DFT results

r2SCAN+rVV10 gives GaN (wurtzite), Y content 8.33% of cation sites ((0001)-oriented film at +2% biaxial strain, single Ga44Y4N48 special quasirandom structure, monodomain) (remark: not checked against measurements) an elastic constant C11 of 294 GPa, an elastic constant C12 of 111 GPa, an elastic constant C13 of 98 GPa, an elastic constant C33 of 303 GPa and an elastic constant C44 of 91 GPa.
r²SCAN gives polar orthorhombic (Pca21) ZrO2 with Al on 6.25% of the cation sites and compensating vacancies on 1.56% of the O sites, with the dopants filling adjacent cation planes in turn, normal to the polar phase's b axis (stress-free, Zr30Al2O63 cell, single domain, axis 1 the long one and 3 along the polarization as counted from fluorite) (remark: not checked against measurements) an elastic constant C11 of 287 GPa, an elastic constant C22 of 379 GPa, an elastic constant C33 of 383 GPa, an elastic constant C23 of 128 GPa, an elastic constant C13 of 86 GPa and an elastic constant C12 of 119 GPa.
r2SCAN+rVV10 gives ZnO (wurtzite), Mg content 66.7% of cation sites ((0001)-oriented film at -1% biaxial strain, single Mg32Zn16O48 special quasirandom structure, monodomain) (remark: not checked against measurements) an elastic constant C11 of 210 GPa, an elastic constant C12 of 119 GPa, an elastic constant C13 of 104 GPa, an elastic constant C33 of 191 GPa and an elastic constant C44 of 47 GPa.
GGA-PBEsol gives polar orthorhombic (Pca21) HfO2 ((011)-oriented film, ε = +2% (biaxial), monodomain, x1 along the long cell axis, x3 along P referenced to fluorite) (remark: not checked against measurements) an elastic constant C11 of 290 GPa, an elastic constant C22 of 367 GPa, an elastic constant C33 of 366 GPa, an elastic constant C23 of 113 GPa, an elastic constant C13 of 76 GPa and an elastic constant C12 of 107 GPa.
r²SCAN predicts that Li and V co-doped wurtzite AlN (4.17% and 4.17% of cation sites, respectively) (cell and ions relaxed to zero stress, one Al44Li2V2N48 SQS cell, single ferroelectric domain) (remark: not checked against measurements) has an elastic constant C11 of 375 GPa, an elastic constant C12 of 133 GPa, an elastic constant C13 of 105 GPa, an elastic constant C33 of 340 GPa and an elastic constant C44 of 114 GPa.
DFT-LDA gives polar orthorhombic (Pca21) ZrO2 with Ge on 6.25% of the cation sites, with the dopants filling adjacent cation planes in turn, normal to the polar phase's b axis (stress-free, Zr30Ge2O64 cell, single domain, axis 1 the long one and 3 along the polarization as counted from fluorite) (remark: not checked against measurements) an elastic constant C11 of 356 GPa, an elastic constant C22 of 389 GPa, an elastic constant C33 of 385 GPa, an elastic constant C23 of 134 GPa, an elastic constant C13 of 125 GPa and an elastic constant C12 of 153 GPa.
DFT-LDA gives Al0.75Sc0.25N (wurtzite), Y content 16.7% of cation sites ((0001)-oriented film at +1% biaxial strain, single Al28Sc12Y8N48 special quasirandom structure, monodomain) (remark: not checked against measurements) an elastic constant C11 of 260 GPa, an elastic constant C12 of 149 GPa, an elastic constant C13 of 134 GPa, an elastic constant C33 of 164 GPa and an elastic constant C44 of 98 GPa.
HSE predicts that Zn and V co-doped wurtzite AlN (4.17% and 2.08% of cation sites, respectively) (cell and ions relaxed to zero stress, one Al45Zn2VN48 SQS cell, single ferroelectric domain) (remark: not checked against measurements) has an elastic constant C11 of 392 GPa, an elastic constant C12 of 140 GPa, an elastic constant C13 of 111 GPa, an elastic constant C33 of 365 GPa and an elastic constant C44 of 117 GPa.
GGA-PBEsol gives Ca and Ti co-doped wurtzite AlN (16.7% and 16.7% of cation sites, respectively) (cell and ions relaxed to zero stress, one Al32Ca8Ti8N48 SQS cell, single ferroelectric domain) (remark: not checked against measurements) an elastic constant C11 of 272 GPa, an elastic constant C12 of 131 GPa, an elastic constant C13 of 113 GPa, an elastic constant C33 of 222 GPa and an elastic constant C44 of 79 GPa.
HSE gives Gd/Nb co-substituted Pca2₁ HfO2 (Gd on 6.25% of cation sites, Nb on 6.25% of cation sites) (at zero stress, single quasirandom Hf28Gd2Nb2O64 supercell without domain walls, tensor axes: 1 long axis, 3 along P (P = 0 in fluorite)) (remark: not checked against measurements) an elastic constant C11 of 347 GPa, an elastic constant C22 of 407 GPa, an elastic constant C33 of 398 GPa, an elastic constant C23 of 129 GPa, an elastic constant C13 of 99 GPa and an elastic constant C12 of 132 GPa.
DFT-LDA gives Ca and Hf co-doped wurtzite AlN (16.7% and 16.7% of cation sites, respectively) ((0001)-oriented film at -2% biaxial strain, single Al32Ca8Hf8N48 special quasirandom structure, monodomain) (remark: not checked against measurements) an elastic constant C11 of 281 GPa, an elastic constant C12 of 145 GPa, an elastic constant C13 of 129 GPa, an elastic constant C33 of 257 GPa and an elastic constant C44 of 67 GPa.
r²SCAN predicts that polar orthorhombic (Pca21) ZrO2 with S on 3.12% of the anion sites (stress-free, Zr32O62S2 cell, single domain, axis 1 the long one and 3 along the polarization as counted from fluorite) (remark: not checked against measurements) has an elastic constant C11 of 349 GPa, an elastic constant C22 of 351 GPa, an elastic constant C33 of 339 GPa, an elastic constant C23 of 120 GPa, an elastic constant C13 of 99 GPa and an elastic constant C12 of 142 GPa.
GGA-PBEsol predicts that O-substituted wurtzite Al0.67Sc0.33N (anion-site fraction 12.5%) with compensating cation vacancies (cation-site fraction 4.17%) (cell and ions relaxed to zero stress, one Al30Sc16N42O6 SQS cell, single ferroelectric domain) (remark: not checked against measurements) has an elastic constant C11 of 265 GPa, an elastic constant C12 of 137 GPa, an elastic constant C13 of 116 GPa, an elastic constant C33 of 167 GPa and an elastic constant C44 of 90 GPa.
HSE predicts that Al/V co-substituted Pca2₁ HfO2 (Al on 6.25% of cation sites, V on 6.25% of cation sites) (at zero stress, single quasirandom Hf28Al2V2O64 supercell without domain walls, tensor axes: 1 long axis, 3 along P (P = 0 in fluorite)) (remark: not checked against measurements; the polar phase is strongly distorted) has an elastic constant C11 of 154 GPa, an elastic constant C22 of 360 GPa, an elastic constant C33 of 341 GPa, an elastic constant C23 of 115 GPa, an elastic constant C13 of 17 GPa and an elastic constant C12 of 83 GPa.
DFT-LDA predicts that polar orthorhombic (Pca21) Hf0.5Zr0.5O2 with Er on 6.25% of the cation sites and compensating vacancies on 1.56% of the O sites ((111) film at +2% biaxial strain, one quasi-random Hf15Zr15Er2O63 cell, single domain, axis 1 the long one and 3 along the polarization as counted from fluorite) (remark: not checked against measurements) has an elastic constant C11 of 342 GPa, an elastic constant C22 of 379 GPa, an elastic constant C33 of 375 GPa, an elastic constant C23 of 122 GPa, an elastic constant C13 of 106 GPa and an elastic constant C12 of 133 GPa.
DFT-LDA gives Al0.75Sc0.25N (wurtzite), Ga content 16.7% of cation sites ((0001)-oriented film at 0% biaxial strain, single Al28Sc12Ga8N48 special quasirandom structure, monodomain) (remark: not checked against measurements) an elastic constant C11 of 321 GPa, an elastic constant C12 of 153 GPa, an elastic constant C13 of 133 GPa, an elastic constant C33 of 247 GPa and an elastic constant C44 of 96 GPa.